Computed values

r²SCAN gives In on P's site near the interface of Al2O3 on In-terminated InP(001) (1.1 Å into the InP from interface 2, the lower cation-terminated (001) face of InP against Al2O3, at a site bonded to 4 In) (remark: one site in one model; a metastable level in HSE06; includes a wider rearrangement of the stack; the same calculation in HSE06 missed its lab check) a +4/+3 trap level above the InP valence band edge of 0.21 eV, a +2/+1 trap level above the InP valence band edge of 0.71 eV and a +1/0 trap level above the InP valence band edge of 0.56 eV.